Simulation summary

According to r2SCAN with spin–orbit coupling, holes in B3Ca4KO9 (Ama2) has a Seebeck coefficient α for a doping density of 1e+18/cm³ at 300 K of 680 μV/K, a Seebeck coefficient α for a doping density of 1e+19/cm³ at 300 K of 482 μV/K, a Seebeck coefficient α for a doping density of 1e+20/cm³ at 300 K of 286 μV/K and a Seebeck coefficient α for a doping density of 1e+21/cm³ at 300 K of 100 μV/K.

According to r²SCAN, ZnInGaO4 (zinc indium gallium oxide) (R3m) has an average linear coefficient of thermal expansion (CTE) at 100 K of 1.5 ppm/K, an average linear coefficient of thermal expansion (CTE) at 200 K of 4.4 ppm/K, an average linear coefficient of thermal expansion (CTE) at 300 K of 6.0 ppm/K, an average linear coefficient of thermal expansion (CTE) at 400 K of 6.8 ppm/K, an average linear coefficient of thermal expansion (CTE) at 500 K of 7.3 ppm/K and an average linear coefficient of thermal expansion (CTE) at 700 K of 7.7 ppm/K.

According to r2SCAN+rVV10, BFSe (P3m1) has a specific heat cv at 298 K of 0.508 J g⁻¹ K⁻¹.

According to HSE06 with spin–orbit coupling, ordered Mg0.5Zn0.5SnAs2 (I-4) has an intrinsic S at 600 K of -551 μV/K and an intrinsic S at 900 K of -354 μV/K.